Simulation summary

We ran r²SCAN on Y2CuGe2 [No. 12] and found that its magnetization is 0.072 T and its spin polarisation P(EF) is -38 %.
We ran r²SCAN on Mn2Co2NiPtGa2 [No. 115] and found that its magnetization is 1.18 T and its spin polarisation P(EF) is 55 %.
When Bi2CoMnO6 [No. 15] is calculated with r²SCAN+U, the magnetization is 0.59 T.
We ran r²SCAN+U+rVV10 on Cs2NaNiCl6 [No. 164] and found that its magnetization is 0.043 T and its spin polarisation P(EF) is 100 %.
When TaNiIrGa [No. 119] is calculated with r²SCAN, the magnetization is 0.21 T and the spin polarisation P(EF) is 5 %.
When CaYRu2In4 [Amm2] is calculated with r²SCAN, the magnetization is 0.013 T and the spin polarisation P(EF) is 5 %.
When Li2CeAlH8 [P-1] is calculated with r²SCAN, the magnetization is 0.10 T.
When Mg2FeO4 [No. 227] is calculated with r²SCAN+U, the magnetization is 0.64 T and the spin polarisation P(EF) is 100 %.
When Fr2Cu3FeF12 [No. 12] is calculated with r²SCAN+U, the magnetization is 0.13 T and the spin polarisation P(EF) is 75 %.
We ran r²SCAN+U on RbBiCoF6 [No. 143] and found that its magnetization is 0.23 T.
We ran r²SCAN+rVV10 on Ba7P3N [No. 63] and found that its magnetization is 0.061 T and its spin polarisation P(EF) is 65 %.
When KSrMoF6 [No. 163] is calculated with r²SCAN+U, the magnetization is 0.22 T.
When Y8Sn5Bi [No. 82] is calculated with r²SCAN, the magnetization is 0.026 T and the spin polarisation P(EF) is 69 %.
We ran r²SCAN on CrMnIr4Ga2 [P4/mmm] and found that its magnetization is 0.63 T and its spin polarisation P(EF) is 96 %.
We ran r²SCAN+U on K2NpPuBr8 [No. 2] and found that its magnetization is 0.22 T.
When ZnV3O(PO4)3 [No. 11] is calculated with r²SCAN+U, the magnetization is 0.10 T.
We ran r²SCAN on Co3Ga2Ge2 [No. 71] and found that its magnetization is 0.19 T and its spin polarisation P(EF) is -4 %.
When FeCo3 [No. 12] is calculated with r²SCAN, the magnetization is 2.24 T and the spin polarisation P(EF) is -63 %.
When CrFe2Pt [No. 139] is calculated with r²SCAN, the magnetization is 0.54 T and the spin polarisation P(EF) is -42 %.
We ran r²SCAN on Li2MnScS4 [No. 10] and found that its magnetization is 0.34 T and its spin polarisation P(EF) is 100 %.
When CuMn4GaSe8 [No. 216] is calculated with r²SCAN, the magnetization is 0.62 T and the spin polarisation P(EF) is 96 %.
We ran r²SCAN+U on CaMg14CrO16 [Pmmm] and found that its magnetization is 0.15 T.
When YCrMnSi2 [No. 119] is calculated with r²SCAN, the magnetization is 0.041 T and the spin polarisation P(EF) is 50 %.
When SrMnPuO6 [No. 163] is calculated with r²SCAN+U, the magnetization is 0.45 T.